First-principles data

[LDA] LaNi2Ge2 (I4/mmm), (100) surface, 6.2 Å film (remark: doubtful): density of states within about 0.2 eV of the Fermi level = 0.725 states/eV per atom
[vdW-DF-cx] PbSnSe3 (R3m), sheet, 1 layer: density of states within about 0.2 eV of the Fermi level = 0.363 states/eV per atom
[r2SCAN] Rh: density of states within about 0.2 eV of the Fermi level = 1.205 states/eV per atom, mean Fermi velocity = 6.539 10⁵ m/s
[PBE] (110)-oriented ordered Ti0.5Zr0.5C surface (P4/mmm, tetragonal), d_slab = 15.9 Å: density of states within about 0.2 eV of the Fermi level = 0.163 states/eV per atom
[WC] RuCuAl4 intermetallic (P4/nmm, tetragonal), (100) slab, d_slab = 10.3 Å: density of states within about 0.2 eV of the Fermi level = 0.452 states/eV per atom
[optB88-vdW] Ag2CoSn intermetallic (P4/nmm, tetragonal), (100) slab, d_slab = 6.1 Å: density of states within about 0.2 eV of the Fermi level = 0.888 states/eV per atom
[revPBE] InBi intermetallic (P4/nmm, tetragonal), (100) slab, d_slab = 14.7 Å (remark: doubtful): density of states within about 0.2 eV of the Fermi level = 0.464 states/eV per atom
[PBE] (10-10)-oriented hcp Sc surface (P63/mmc, hexagonal), d_slab = 11.5 Å: density of states within about 0.2 eV of the Fermi level = 1.986 states/eV per atom
[RPBE] Ni3In intermetallic (Pm-3m, cubic), (111) slab, d_slab = 8.6 Å: density of states within about 0.2 eV of the Fermi level = 1.101 states/eV per atom, spin polarisation near the Fermi level = -57.43 %, largest spin moment on one atom = 0.330 μB
[PBEsol] In6Sn (C2/m), (110) surface, 9.7 Å film: density of states within about 0.2 eV of the Fermi level = 0.417 states/eV per atom
[LDA] cobalt nickel arsenide (CoNiAs2) (P-3m1, trigonal), (11-20) slab, d_slab = 7.2 Å: density of states within about 0.2 eV of the Fermi level = 0.641 states/eV per atom
[PBEsol] Ta2ReRu intermetallic (Fm-3m, cubic): density of states within about 0.2 eV of the Fermi level = 0.672 states/eV per atom, mean Fermi velocity = 4.467 10⁵ m/s